With ωB97M-V/C-PCM//B3LYP-D4 with no outer waters and a literature proton hydration energy, we obtain for the dissociation equilibrium [Ce(OH)(H2O)7]²⁺ ⇄ H⁺ + [Ce(OH)2(H2O)5]⁺ + H2O in aqueous medium (remark: the same calculation in ωB97M-V/SMD missed its lab check) an acidity constant pK_a at 25 °C of 8.8.
Calculations on a C atom (bonded to 3 H and C; one of 3 alike) of intact adsorbed tBuOH on Ru(0001) slab with an ordered (2×2) overlayer of O adatoms in threefold hcp positions (¼ monolayer) (surface coverage 0.99 nm⁻²) with r2SCAN ΔSCF on r2SCAN+rVV10 geometries (remark: not checked against measurements; the hole is probably overscreened in this small cell) yield a core-level C 1s binding-energy shift (relative to C bonded to 3 H and C in gaseous tBuOH, after adding the adsorbate-free surface's work function) of -0.51 eV and a final-state (screening) part of the C 1s shift (relative to C bonded to 3 H and C in gaseous tBuOH, after adding the adsorbate-free surface's work function) of -1.57 eV.
With r²SCAN, we obtain for an O atom (bonded to 3 In at 2.09 to 2.23 Å) in InGaZnO4 quenched into the amorphous state at 270 K ps⁻¹ (quenched structure 4, no defects) (remark: such values missed their lab check; a learned potential made the glass) a ¹⁷O quadrupole coupling constant (C_Q) of 3.67 MHz and an EFG asymmetry parameter η of 0.29.
Calculations on SiMe3Cl adsorbed on GaN(0001), with NH2 on three in four of the top Ga atoms and NH3 on the rest (coverage 0.95 per nm², intact) with r2SCAN+rVV10 (remark: the slab has an unscreened polarization field) yield a closest-contact distance between adsorbate Cl and surface H atoms not bonded to each other of 2.83 Å and a maximum adsorption-induced Si–Cl bond length change of 0.016 Å.
With r2SCAN+rVV10//rev-vdW-DF2, we obtain for the reaction Al(CH3)F2* → Al(CH3)F* + F* on Mo(321) (remark: the same calculation in rev-vdW-DF2 missed its lab check) an activation energy (E_a) relative to the adsorbed reactant state of 0.34 eV and an apparent activation barrier, referenced to the gas-phase reactant of -2.50 eV.
With HSE06 on r2SCAN geometries, we obtain for a Zn atom (bonded to 4 O; 3.97 Å from the defect) at an O vacancy (charge +2; the missing O was bonded to 2 In and 2 Zn; nearest metals Zn at 2.1 Å, In at 2.1 Å, In at 2.5 Å, Zn at 2.7 Å and Zn at 3.3 Å) in In-Ga-Zn oxide (amorphous, 1:1:2 metal atomic ratio) (remark: such values missed their lab check; a learned potential made the glass) a ⁶⁷Zn quadrupolar coupling constant C_Q of -19.5 MHz.
Calculations on the N dopant at the O site of amorphous In-Ga-O with cation ratio In:Ga = 3:1 (O site whose first shell was In at 2.15, 2.16, 2.17 and 2.21 Å, electron chemical potential at the CBM, atomic chemical potentials set by ½N2 and ½O2) with HISS (remark: a learned potential made the glass; not checked against measurements, and a related check on crystals missed; one site in one model) yield a defect formation energy, q = -1 of 3.61 eV.
Calculations on Mg diffusion by exchange with a vacancy in tungsten carbide [P-6m2] (W-site substitutional–vacancy pair, vacancy also on the W site) with r²SCAN (remark: not checked against measurements; activation energies built on it missed their lab check) yield a migration energy in the (001) plane of 3.50 eV, an upper-bound activation energy for migration in three dimensions of 4.11 eV and a highest transition-state energy among the impurity hops, referenced to the ground-state impurity–vacancy complex of 1.15 eV.
With r2SCAN+rVV10, we obtain for the reaction [C6H13S]* + MoO2Cl2 → Cl* + [C6H13S]MoO2Cl at a full inhibitor layer of hexanethiol (bound by HexSH → C6H13S* + ½ H2; 5.6 per nm²), less one molecule per cell, on TiN (100), bare (in-plane cell area 1.78 nm²) (remark: not checked against measurements; a lower path may exist; from a constrained structure, not a true saddle; its electronic state is in doubt; the top may be a constrained point on the way into the layer) an E_TS relative to the separated reactants of -0.31 eV.
Calculations on the gas-phase dissociative electron attachment e⁻ + CH2FCHF2 → CHF2CHF + H⁻ (parent molecule: 1,1,2-trifluoroethane) with B2GP-PLYP-D3(BJ)//ωB97X-D3(BJ) (remark: not checked against measurements) yield a thermodynamic threshold (T = 0 K) of 3.69 eV.
Calculations on a Si-on-N antisite (Si_N) in beta-silicon nitride (charge 0, spin 1/2, on the N site with 3 Si at a mean 1.73 Å, about C3h symmetry, nucleus: N with 3 Si at 1.73 Å, 5.78 Å from the atom with the most spin, mean of 2 alike) with HSE (remark: this charge is never the stable one) yield an isotropic ¹⁴N hfcc of 0.55 MHz, a nitrogen-14 anisotropic hyperfine parameter (A∥ − a)/2 of 0.23 MHz, a ¹⁴N quadrupole coupling constant e²qQ/h of -2.31 MHz, an EFG asymmetry parameter η of 0.00, a spin-up minus spin-down electron count in the atom's Voronoi cell of 0.004 electrons and an atomic p spin population ρ_p (PAW sphere) of 0.002 electrons.
With ωB97M-V//ωB97X-D3(BJ), we obtain for CHI2⁺ formation from gas-phase CH2I2 (e⁻ + CH2I2 → CHI2⁺ + H + 2e⁻) a thermodynamic threshold (T = 0 K) of 11.92 eV.
Calculations on an N dangling bond (backed by three Ga) near the interface of Si3N4 on the polar faces of GaN (1.0 Å into the GaN from interface 2, the N face, (000-1), of GaN against Si3N4, total charge +1, reaction: N-H + H on an anion → bare N + H2) with r²SCAN (remark: one path at one site in one model; the bonds that change differ from those named; the end was held apart, and is no minimum; a lower spin state wasn't relaxed; not checked against measurements) yield an E_FS relative to isolated DB⁰ + H2(g) + h⁺ at the GaN VBM of -0.35 eV.
Calculations on C on O's site next to Cl on O's site in β-Ga2O3 [C2/m] (in its lowest form at each charge) with HSE (remark: its two charges lie on unlike sites or axes; not checked against measurements) yield a thermodynamic transition level ε(+1/-1) relative to the valence band maximum at a hydrostatic volumetric strain of -1.5% of 3.257 eV, a thermodynamic transition level ε(+1/-1) relative to the valence band maximum at a hydrostatic volumetric strain of +1.5% of 3.180 eV, a CTL (+1/-1) referenced to the valence band edge, -2% in-plane biaxial strain on (001) of 3.146 eV, a CTL (+1/-1) referenced to the valence band edge, +2% in-plane biaxial strain on (001) of 3.186 eV, an ε(+1/-1) − E_VBM under [100] uniaxial stress at -1% strain of 3.204 eV and an ε(+1/-1) − E_VBM under [100] uniaxial stress at +1% strain of 3.228 eV.
With B2GP-PLYP-D3(BJ)//ωB97X-D3(BJ), we obtain for the gas-phase ion-pair formation e⁻ + HOCO → C(OH)⁺ + O⁻ + e⁻ (parent molecule: hydroxyformyl radical) (remark: not checked against measurements) a thermodynamic threshold (T = 0 K) of 13.21 eV.
Calculations on Ti on Zr's site in a stack of orthorhombic Hf0.5Zr0.5O2 between TiN(111) electrodes (2.8 Å from the electrode's outer plane at interface 1, at a site bonded to 6 O, 6.3×10¹³ per cm²) with LAK (remark: one site in one model; includes another atom's leaving its site) yield a defect-induced gain in Bader electrons of the electrode of -0.02 and a Bader partial charge of Ti of 1.85 e.
With transition-state theory on r2SCAN+rVV10, we obtain for the reaction Si-H* + MoO2Cl2 → Si-MoO2Cl* + HCl at a full inhibitor layer of butylphosphonic acid (bound by BuPO3H2 + H* → PC4H10O3* + H2; 5.1 per nm²), less one molecule per cell, on Si(100)-(2×1) with two H per dimer, one on each dimer atom (lateral cell area 1.18 nm², under 10 Pa of gas) (remark: not checked against measurements; a higher saddle may lie on the way; from a constrained structure, not a true saddle; the separated products may be too high; the true top may be higher; with estimated vibrations) a log10 of the net rate per site in s⁻¹ at 250 °C, for this reaction in the absence of competing ones of -18.6, a log10 of the net rate per site in s⁻¹ at 400 °C, for this reaction in the absence of competing ones of -14.3 and a log10 of the net rate per site in s⁻¹ at 550 °C, for this reaction in the absence of competing ones of -11.6.
Calculations on Co on C's site in C [Fd-3m] (in its lowest form at each charge) with HSE yield a relaxation volume ΔV_rel of the 0 charge state of 7.7 Å^3, a biaxial strain coefficient of the defect formation energy ((001) plane, tensile positive), lowest value over all orientations, charge state 0 of -462 meV/%, a max. slope of formation energy vs. (001) biaxial tensile strain across orientational variants of the defect, charge 0 of -366 meV/%, a lowest slope of formation energy vs. tensile strain among defect orientations, uniaxial stress along [110], charge 0 of -306 meV/% and a maximum ∂E_form/∂ε over orientations, uniaxial tension along [110] with lateral relaxation, charge state 0 of -152 meV/%.
Calculations on the reaction C5H9O2* + H* → tBuCOOH at a full inhibitor layer of pivalic acid (bound by tBuCOOH + OH* → C5H9O2* + H2O; 2.8 per nm²) on non-crystalline SiO2 with 4.1 surface OH groups per square nanometer (in-plane cell area 1.45 nm²) with transition-state theory on HSE06-D3(BJ)//r2SCAN+rVV10 (remark: r2SCAN+rVV10 missed its lab check on layers' densities and losses; one patch of a glass that a learned potential made; the slab has a lower form; with estimated vibrations) yield an Arrhenius-form activation energy for release of the gaseous product from the surface at 250 °C of 0.72 eV and a log10 k_des (k_des in s⁻¹) for the gaseous product at 250 °C of 9.9.
With r2SCAN+rVV10, we obtain for BaSnO3 (structure type: defect pyrochlore) (stress-free, space group Fd-3m) (remark: not checked against measurements; the defect-pyrochlore cell's phonons weren't tested) a smallest lattice constant of 10.799 Å, an intermediate lattice parameter of 10.799 Å, a lattice constant along the longest crystallographic axis of 10.799 Å, a V/Z of 78.71 Å^3 and a largest atomic shift from an ideal position of 0.13 Å.
With GGA-PBEsol, we obtain for (Zn, Si)-codoped w-GaN with Zn on 25% and Si on 25% of cation sites (0 GPa, Ga24Zn12Si12N48 quasirandom supercell, single configuration, one polar domain) (remark: the same calculation in r2SCAN+rVV10 missed its lab check) a piezo coefficient d33 of 2.8 pm/V, a piezo coefficient d31 of -1.5 pm/V, a piezo coefficient d15 of -3.1 pm/V and a piezoelectric strain coefficient d33,f of a laterally clamped film, along c of 2.06 pm/V.
With r2SCAN+rVV10, we obtain for an isolated slab with 2 metal-atom layers built from bulk P21/c HfO2 in the (001) orientation (relaxed in-plane lattice parameters, as-cut surface areas, clean surfaces) (remark: not checked against measurements; the film left that phase as it relaxed, and what it became depends on the search) an avg. bond length (cation layer no. 1 from the surface, top/bottom avg.) of 2.043 Å.
With LAK on r2SCAN geometries, we obtain for an H atom (of a hydroxyl; nearest O at 0.973 and 2.07 Å; its O has Zn at 1.94 Å (which has 4 O), Zn at 2.03 Å (4 O), In at 2.43 Å (6 O)) at interstitial H (charge -1; as a hydroxyl; nearest metals Zn at 2.3 Å, In at 2.5 Å, Zn at 2.5 Å, In at 2.6 Å and Ga at 2.7 Å) in In-Ga-Zn oxide (amorphous, 2:1:2 metal atomic ratio) (remark: such values missed their lab check, which had only other elements; a learned potential made the glass; it may ionize in a larger cell; metals trap two of the electrons, and in HSE06 such forms are almost never as stable as charge +1; includes a lasting rearrangement of the glass) a ²H QCC (C_Q) of 0.266 MHz and an EFG asymmetry parameter η of 0.01.
With transition-state theory on optB88-vdW//r2SCAN+rVV10, we obtain for the reaction BuPO3H2 → PC4H11O3(H)* (in which the surface's O-H bond parts, with what it took from the surface in brackets; BuPO3H2 = butylphosphonic acid) on amorphous WO3 with 4.1 OH/nm² (model of the native oxide on W) (lateral cell area 1.46 nm², under 10 Pa of gas) (remark: r2SCAN+rVV10 missed its lab check on sticking probabilities; no saddle was found; one patch of a glass that a learned potential made) a log10(forward TOF / s⁻¹) at 250 °C, without the back reaction of 4.3.